Calculated properties

an O vacancy with added 2 H near the interface of amorphous SiO2 on amorphous InGaZnO4 (model 2), 2.3 Å into the amorphous InGaZnO4 from interface 1 by HSE06 (remark: one site in one model; this method missed its lab check) → isotropic In-115 hyperfine coupling of the atom with the most spin (charge state +1) 6126.0 MHz
O vacancy near the amorphous HfO$_{2}$/amorphous InGa$_{3}$Zn$_{2}$O$_{8}$ interface, site with 2 Hf, 1 In and 1 Zn neighbors in amorphous HfO$_{2}$, 0.1 Å away from interface 2 by HSE06 (remark: one site in one model; this method missed its lab check) → isotropic In-115 hyperfine coupling of the atom with the most spin (charge state +1) 5692.2 MHz
O vacancy near the amorphous Al$_{2}$O$_{3}$/amorphous InGaZn$_{4}$O$_{7}$ interface, mixed In/Zn coordination (1 In, 3 Zn), 3.7 Å inside a-InGaZn$_{4}$O$_{7}$ from interface 1 by HSE06 (remark: one site in one model; this method missed its lab check) → isotropic In-115 hyperfine coupling of the atom with the most spin (charge state +1) 5020.8 MHz
vacant O site with 2 neighboring Hf exchanged for 2 Y near the boundary between an amorphous HfO$_{2}$ film and the underlying amorphous InGaZnO$_{4}$, depth in a-HfO$_{2}$ = 0.0 Å, relative to interface 1 by HSE06 (remark: one site in one model; this method missed its lab check) → isotropic In-115 hyperfine coupling of the atom with the most spin (charge state -1) 5442.1 MHz
O vacancy near the amorphous HfO$_{2}$/amorphous In$_{3}$GaZn$_{2}$O$_{8}$ interface, site with 2 Hf, 1 In and 1 Zn neighbors in amorphous HfO$_{2}$, 0.4 Å away from interface 1 by HSE06 (remark: one site in one model; this method missed its lab check) → isotropic In-115 hyperfine coupling of the atom with the most spin (charge state +1) 3485.7 MHz
O vacancy near the interface of a-Al$_{2}$O$_{3}$ on In$_{2}$O$_{3}$(001) in the bixbyite (Ia-3) structure, 2.4 Å into the bixbyite In2O3 from interface 1, at a site bonded to 4 In by HSE06 (remark: one site in one model; this method missed its lab check) → isotropic In-115 hyperfine coupling of the atom with the most spin (charge state +1) 1381.9 MHz